Simulation summary

## SnV [P2$_{1}$3, #198]
DFT-LDA results
electronic DOS in a window of about ±0.2 eV centered on the Fermi energy: 0.695 states/eV per atom
total energy with respect to the P6/mmm structure: 131.6 meV/atom

## ordered Sn$_{1.5}$Si$_{0.5}$Pb$_{3}$ [R3m, #160]
GGA-PBEsol results
remark: without LO-TO splitting
highest phonon wavenumber at q = 0 (without LO–TO splitting): 259 cm^-1

## AlGaZn$_{2}$Ce [Imm2, #44]
r²SCAN results
E$_{form}$: -0.5 eV/atom

## ordered Mg$_{0.25}$Zn$_{0.75}$S$_{0.5}$Te$_{0.5}$ [C2, #5], +1.6% strain along [100], no Poisson relaxation
WC results
calculated direct band gap: 1.438 eV

## MgInSc2Ni [Cmcm]
r²SCAN results
electronic DOS in a window of about ±0.4 eV centered on the Fermi energy: 0.493 states/eV per atom
highest Gamma-point phonon wavenumber of the calculated cell: 264.1 cm^-1

## AuNaRb$_{3}$ICl$_{2}$ [Pm, #6]
HSE results
calculated E$_{gap}$: 3.5 eV

## fcc Au, uniaxial strain ∥ [001]: -1.5%
r²SCAN results
remark: doubtful: the k-mesh, or the interpolation on it, may be too coarse
density ρ: 18.66 g/cm³
avg. transverse strain ε$_{T}$: 0.778 %
experiment: unstrained Au (ccp, Fm-3m): density = 19.32 g/cm³ (293 K)

## CaLi$_{2}$Na$_{2}$P$_{2}$ [R$\bar{3}$m, #166]
GGA-PBEsol results
E$_{form}$: -0.7 eV/atom